Formula  Symmetry  Functional  Remark  Result
YCoIn₅  P4/mmm  SCAN  -  density of states N(E) averaged over approximately E_F ± 0.2 eV 0.319 states/eV per atom
TaW₂S₆  Cm  GAM  -  density of states N(E) averaged over approximately E_F ± 0.2 eV 0.305 states/eV per atom
LiGeBiTe₃  P3m1  r²SCAN  -  formation energy from the elements -0.39 eV per atom
In₂BiP  P-4m2  SevenNet-0+D3(BJ) (machine-learned potential)  doubtful: it relaxed to a cell whose proportions differ from the given one's by over 8%  compression modulus 41 GPa